a single Rh adatom at a B-type step on Rh(111) with Ti in every other edge site was studied in transition-state theory on r2SCAN+rVV10 with PBEsol's prefactor (remark: this method missed its lab check on barriers; the adatom is metastable, as it's lower once it enters or rearranges the surface; the slab's magnetism may be an artefact; the added element's arrangement is assumed), where its rate constant k(25 °C) per path for descent of the step by hopping equals 1.1 s⁻¹, its rate constant k(100 °C) per path for descent of the step by hopping equals 340 s⁻¹, its rate constant k(250 °C) per path for descent of the step by hopping equals 220000 s⁻¹ and its rate constant k(400 °C) per path for descent of the step by hopping equals 8e+06 s⁻¹.

Within transition-state theory on RPBE with PBEsol's prefactor, the isolated W adatom on Ru(0001) at an A step (square microfacet) (remark: the same calculation in r2SCAN+rVV10 missed its lab check on barriers; the adatom is metastable, as it's lower once it enters or rearranges the surface) is found to have a rate constant k(25 °C) per path for descent of the step by hopping of 3.5e-09 s⁻¹, a rate constant k(100 °C) per path for descent of the step by hopping of 5.5e-05 s⁻¹, a rate constant k(250 °C) per path for descent of the step by hopping of 3.3 s⁻¹ and a rate constant k(400 °C) per path for descent of the step by hopping of 1500 s⁻¹.

Within transition-state theory on r2SCAN+rVV10, a lone Ti adatom at a step of Mo(110) whose edge runs along a close-packed row (remark: this method missed its lab check on barriers; the slab's magnetism may be an artefact) is found to have a rate constant k(25 °C) per path for descent of the step by hopping of 1.8e-10 s⁻¹, a rate constant k(100 °C) per path for descent of the step by hopping of 5.7e-06 s⁻¹, a rate constant k(250 °C) per path for descent of the step by hopping of 0.78 s⁻¹ and a rate constant k(400 °C) per path for descent of the step by hopping of 550 s⁻¹.

an Cu adatom at a close-packed step on Cu(100) with Ni at alternate step-edge sites was studied in transition-state theory on r2SCAN+rVV10 (remark: this method missed its lab check on barriers; the added element's arrangement is assumed), where its rate constant k(25 °C) per path for descent of the step by hopping equals 0.093 s⁻¹, its rate constant k(100 °C) per path for descent of the step by hopping equals 51 s⁻¹, its rate constant k(250 °C) per path for descent of the step by hopping equals 67000 s⁻¹ and its rate constant k(400 °C) per path for descent of the step by hopping equals 3.6e+06 s⁻¹.

the isolated Cu adatom on Al(111) at an A step (square microfacet) was studied in transition-state theory on r2SCAN+rVV10 (remark: this method missed its lab check on barriers), where its rate constant k(25 °C) per path for descent of the step by hopping equals 2.4e+06 s⁻¹, its rate constant k(100 °C) per path for descent of the step by hopping equals 4.1e+07 s⁻¹, its rate constant k(250 °C) per path for descent of the step by hopping equals 1e+09 s⁻¹ and its rate constant k(400 °C) per path for descent of the step by hopping equals 6.1e+09 s⁻¹.

a single Ir adatom at a B-type step on Ir(111) with Ta in every other edge site was studied in transition-state theory on PBEsol with r2SCAN+rVV10's prefactor (remark: the same calculation in r2SCAN+rVV10 missed its lab check on barriers; the added element's arrangement is assumed), where its rate constant k(25 °C) per path for descent of the step by hopping equals 11000 s⁻¹, its rate constant k(100 °C) per path for descent of the step by hopping equals 510000 s⁻¹, its rate constant k(250 °C) per path for descent of the step by hopping equals 3.9e+07 s⁻¹ and its rate constant k(400 °C) per path for descent of the step by hopping equals 4.4e+08 s⁻¹.

a single Mo adatom at a B step (with a triangular microfacet) of Pt(111) was studied in transition-state theory on PBEsol (remark: the same calculation in r2SCAN+rVV10 missed its lab check on barriers; the adatom is metastable, as it's lower once it enters or rearranges the surface), where its rate constant k(25 °C) per path for descent of the step by hopping equals 0.00018 s⁻¹, its rate constant k(100 °C) per path for descent of the step by hopping equals 0.38 s⁻¹, its rate constant k(250 °C) per path for descent of the step by hopping equals 2300 s⁻¹ and its rate constant k(400 °C) per path for descent of the step by hopping equals 290000 s⁻¹.

Within transition-state theory on RPBE, a single Ru adatom at an A step (with a square microfacet) of fcc Co(111) (remark: the same calculation in r2SCAN+rVV10 missed its lab check on barriers) is found to have a rate constant k(25 °C) per path for descent of the step by hopping of 0.11 s⁻¹, a rate constant k(100 °C) per path for descent of the step by hopping of 49 s⁻¹, a rate constant k(250 °C) per path for descent of the step by hopping of 53000 s⁻¹ and a rate constant k(400 °C) per path for descent of the step by hopping of 2.6e+06 s⁻¹.